Calculations on the point defect Os(Zr) in monoclinic ZrO2 [P2_1/c] (net spin moment: 2 μB for charge 0, 1 μB for charge -1) with HSE06 (remark: the host also self-traps holes; from an extrapolated curve; such barriers missed their lab check, and real ones can be far lower) yield a classical hole-capture energy barrier from the crossing of the configuration-coordinate curves, initial charge -1 of 2.39 eV.